DFT results

r2SCAN gives K2NaFeH6 in C2/c a m_e* of 7.30 m_0.
r²SCAN+rVV10 predicts that C11H19NO in P-1 has a m_e* of 2.40 m_0.
r2SCAN predicts that Ag1 C2 Ca1 O6 in C2/c has a m_e* of 11.00 m_0.
r2SCAN gives Cd2 O6 Te1 Zn1 in R3 a m_e* of 0.23 m_0.
r²SCAN+rVV10 predicts that Bi1 Ca1 Cl1 S2 in C2/m has a m_e* of 0.44 m_0.
r2SCAN predicts that K3LaSi2O7 in P63/mmc has a m_e* of 0.61 m_0.
r²SCAN+rVV10 gives As3 Ba1 in P21/c a m_e* of 0.72 m_0.
r2SCAN gives Li4RuH6 in R-3c a m_e* of 0.76 m_0.
r²SCAN+rVV10 predicts that Br2 Cl2 Rb6 Se1 in C2/m has a m_e* of 0.53 m_0.
r2SCAN predicts that Am1 O7 Ta2 in C2/m has a m_e* of 6.40 m_0.
r²SCAN+rVV10 gives C4H6N4O4 in P-1 a m_e* of 5.60 m_0.
r²SCAN+rVV10 predicts that In1 Te3 V1 in P21/m has a m_e* of 0.33 m_0.
r2SCAN predicts that H8 Mg2 Mn1 Sr1 in P-3m1 has a m_e* of 3.80 m_0.
r²SCAN+rVV10 predicts that Al1 Bi1 Cl4 Te1 in I-4 has a m_e* of 2.30 m_0.
r2SCAN gives Ba1 O3 Pt1 in P63mc a m_e* of 2.20 m_0.
r²SCAN+rVV10 gives C14H28N2O6 in P-1 a m_e* of 27.00 m_0.